Simulation summary

At the DFT-r2SCAN level, a neutral Mg vacancy in MgLa2Pd2 [P4/mbm] (30-atom cell, from the pure elements) shows a formation energy of 1.32 eV.
According to DFT-PBEsol, Nb₃B₄ [#71] has a density of states within about 0.2 eV of the Fermi level of 0.288 states/eV per atom.
According to DFT-PBEsol, neutral antisite Mg on the In sublattice (Mg_In) in Mg₂La₃Pt₂AuIn [#38] (vs. pure elements, 36 atoms/cell) has a formation energy of 0.33 eV.
At the PBE0 level, Cs₃GaF₆ [#148] shows a computed widest gap near the Fermi level of 8.873 eV and a computed gap between filled and empty levels of 8.873 eV.
According to PBEsol+DMFT, Fe8N [I4/mmm] has a largest lasting moment of a d shell in the paramagnet of 2.308 μB and a largest instantaneous moment of a d shell of 2.633 μB.
According to MS1, Hf₄S₄SeTe₃ [#156] has a density of states within about 0.4 eV of the Fermi level of 0.238 states/eV per atom.
At the MS-B86bl level, the (112̄0) surface of Rb₄PtAs₂ [#166] (thickness t = 5.8 Å) (remark: doubtful: it includes the strain energy of another functional's geometry) shows a surface energy of 0.16 J/m2.
According to DFT-r2SCAN, the (001) surface of Sc₂Hf₂N₃ [#12] (thickness t = 10.8 Å) has a work function of 3.04 eV.
According to r²SCAN+rVV10, the (101) surface of Nb5VW4 [P4/mmm] (6.3 Å film) has a work function of 3.89 eV.
At the optPBE-vdW level, MgHg₄Te₅ [#160] (remark: doubtful: it includes the strain energy of another functional's geometry) shows a formation energy of -0.23 eV/atom.
According to DFT-HSE06, Y₂MnGa₃ [#194] has a bulk modulus of 73 GPa.
According to HISS, Pu₂Ni₂Sn [#127] (remark: not the ground state) has a density of states within about 0.2 eV of the Fermi level of 0.480 states/eV per atom, a spin polarisation near the Fermi level of 36.95 % and a largest spin moment on one atom of 4.744 μB.
According to DFT-PBEsol, a neutral Hg vacancy (V_Hg) (site 1 of 2) in Hg₃Zn₄S₇ [#119] (vs. pure elements, 28 atoms/cell) (remark: doubtful) has a formation energy of 2.75 eV.
According to DFT-HSE06, a neutral Cu vacancy (V_Cu) (next to 2 Ag, 6 Co and 4 Cu) in Co₃Ag₂Cu₃ [#8] (vs. pure elements, 24 atoms/cell) (remark: doubtful: it includes the strain energy of another functional's geometry) has a formation energy of 0.30 eV.
According to DFT-r2SCAN, Lu₃Au₅ [#189] has a computed band gap of 0.00 eV.
At the DFT-r2SCAN level, the (001) surface of NaCl-type NpAs (thickness t = 5.7 Å) shows a work function of 3.49 eV.
According to DFT-PBEsol, the (10-10) surface of BaRh2Sb [R-3m] (3.9 Å film) has a surface energy of 1.12 J/m2.
According to r²SCAN+rVV10, the (010) surface of Ta₂VO₆ [#12] (thickness t = 3.7 Å) has an electron affinity of 3.56 eV.
According to DFT-HSE06, the (11-20) surface of SrNi2Ge [R-3m] (8.2 Å film) has a work function of 3.33 eV.
At the DFT-HSE06 level, a substitutional vanadium impurity at the Ti site in MgTi₂Nb [#123] (site fraction 1/16) shows a density of states within about 0.4 eV of the Fermi level of 0.914 states/eV per atom.
According to DFT-HSE06, a (110) thin film of Hf₃SiN (thickness ≈ 10 Å, indices referred to the ordered cell, Ti substituted for the outermost Hf) has a net magnetic moment of 0.11 μB/atom.
At the DFT-r2SCAN level, BiSbOS₂ [#36] shows a hole mass (harmonic mean over directions) of 0.554 m_e, a median energy of the optical transitions of 4.101 eV and an energy of mixing from Bi2OS2 and Sb2OS2 in the Cmc21 structure of 11.20 meV/atom.
At the HSE03 level, CoCrS₂Br₂ [#11] shows a net magnetic moment of 0.50 μB/atom.
According to r²SCAN+SOC, Se substituting for Te in La3Te4 [I-43d] (1 in 16) has a density of states within about 0.4 eV of the Fermi level of 0.781 states/eV per atom.